Crystal; Case; Functional; Remark; Result
BP (F-43m) with a substitutional germanium concentration of 1.3×10²¹ cm⁻³ (3.12% of the boron sublattice); non-SOC calculation, ordered array of neutral impurities, host at its undoped r2SCAN lattice constants; HSE06 on r²SCAN geometries; not checked against measurements; EF − E_CBM 0.277 eV
GaP (F-43m) with a substitutional silicon concentration of 1.5×10²¹ cm⁻³ (6.25% of the gallium sublattice); non-SOC calculation, ordered array of neutral impurities, host at its undoped r2SCAN lattice constants; LAK on r²SCAN geometries; not checked against measurements; "Fermi level relative to the conduction band minimum in the rigid-band model of the undoped host with the same number of electrons 0.308 eV; Fermi-level density of states N(EF) for the same number of electrons in rigid host bands 9.9e+21 per eV per cm³"
InGaZnO4 (R3m) with [Nb_Ga] = 4.9×10²⁰ cm⁻³ (4% of all Ga sites); layered Ga/Zn ordering, periodically repeated neutral impurities of Cs symmetry, r2SCAN lattice of the pure host crystal, spin-orbit coupling not included; r2SCAN; not checked against measurements; "Fermi level relative to the conduction band minimum in the rigid-band model of the undoped host with the same number of electrons 1.135 eV; Fermi-level density of states N(EF) for the same number of electrons in rigid host bands 1.7e+21 per eV per cm³"
γ-polytype InSe (R3m) where Si occupies 2% of the In sites, dopant density 3.4 × 10²⁰ cm⁻³; bulk vdW solid, neutral dopant array, site coordinated by 3 Se plus 1 In in the lower half of the layer (z), undoped-host lattice parameters from r2SCAN+rVV10, site point group 3m, SOC off; LAK on r²SCAN+rVV10 geometries; "not checked against measurements; another form is close in energy, and other methods may prefer it"; "Fermi level relative to the conduction band minimum in the rigid-band model of the undoped host with the same number of electrons 0.608 eV; Fermi-level density of states N(EF) for the same number of electrons in rigid host bands 4e+21 per eV per cm³"